Calculated properties

## amorphous InGaZnO4, O atom (bonded to 2 In and 1 Zn; 3.79 Å from the defect) at interstitial H (charge -1; as a hydroxyl; nearest metals Ga at 2.4 Å, Ga at 2.5 Å, Ga at 2.7 Å, In at 2.8 Å and Ga at 2.9 Å)
r²SCAN results
remark: not checked against measurements; a learned potential made the glass; it may ionize in a larger cell; metals trap two of the electrons, and in HSE06 such forms are almost never as stable as charge +1; without the cell's charged background, about 0.2 eV higher per unit of positive charge; with the core hole its sign may differ
ΔEB(O 1s, initial state) with respect to the pristine-film O average: -0.48 eV
O 1s binding energy shift in the initial-state approximation, relative to the same atom without the defect: 0.16 eV